HISS predicts that a V_O–F pair near the SiO₂/GaN heterointerface on the polar faces (N-face (0001̄) GaN/a-SiO₂ interface 2, 1.4 Å into the SiO₂) (remark: one site in one model; a metastable level in HSE06; its depth differs with its charge; the same calculation in HSE06 missed its lab check) has a trap energy ET − EV for the 0/-1 transition, with respect to the GaN valence band of 3.31 eV.
HISS gives a V_N–O pair near the Si₃N₄/GaN heterointerface on the polar faces (Ga-face (0001) GaN/a-Si₃N₄ interface 1, 1.5 Å into the Si₃N₄) (remark: one site in one model; a metastable level in HSE06; the same calculation in HSE06 missed its lab check) a trap energy ET − EV for the 0/-1 transition, with respect to the GaN valence band of 2.64 eV.
DFT-r2SCAN gives O on N's site with added H near the interface of Al2SiO5 on GaN(0001) (4.1 Å into the GaN from interface 1, the Ga face, (0001), of GaN against Al2SiO5) (remark: one site in one model; a metastable level in HSE06; the same calculation in HSE06 missed its lab check) a trap energy ET − EV for the +1/0 transition, with respect to the GaN valence band of 0.72 eV.
HISS predicts that a V_N+H defect near the interface of a pseudomorphic Al₀.₂₅Ga₀.₇₅N film on GaN(0001) (1.0 Å into the Al0.25Ga0.75N from interface 1, the Ga face, (0001), of GaN against Al0.25Ga0.75N) (remark: one site in one model; the passivant doesn't stay bonded at the defect; its depth differs with its charge; the same calculation in HSE06 missed its lab check) has a trap energy ET − EV for the +4/+2 transition, with respect to the GaN valence band of 0.16 eV.
DFT-r2SCAN gives near-interface O vacancy in HfO₂/GaN(0001) (amorphous HfO₂ on GaN(0001̄) (N face), interface no. 2, 1.5 Å from the interface into the HfO₂, site with 3 Hf nearest neighbours) (remark: one site in one model; one charge is only metastable; the defect moves or rebonds away from this site; the same calculation in HSE06 missed its lab check) a trap energy ET − EV for the 0/-1 transition, with respect to the GaN valence band of 3.37 eV.